| crystal | space group | theory | remark | magnetic moment [μB per atom] |
|---|---|---|---|---|
| hexagonal TaMn2GeC2 | P63/mmc | r2SCAN | - | 0.00 |
| tetragonal Sc2Nb3V2Mn8 | I-4 | r2SCAN | - | 0.00 |
| trigonal Co2PdBi | P3 | r²SCAN+rVV10 | the magnetic order is undecided | 0.90 |
| monoclinic ruthenium sesquisilicide | P21/c | r2SCAN | - | 0.00 |
| cubic Sc2CdGa | Fm-3m | r2SCAN | the magnetic order is undecided | 0.07 |
| orthorhombic ZrW2B4 | Immm | r2SCAN | - | 0.00 |
| orthorhombic TiPd3Si3 | Cmc21 | r2SCAN | - | 0.00 |
| cubic manganese mononitride | F-43m | r2SCAN | - | 0.00 |
| tetragonal VCu2Au | P4/mmm | r2SCAN | - | 0.00 |
| triclinic LuFe2CrO6 | P1 | r²SCAN+U | - | 0.12 |
| RuO2F | C2/c | HSE06 | - | 0.00 |
| monoclinic scandium arsenate | P2/c | r2SCAN | - | 0.00 |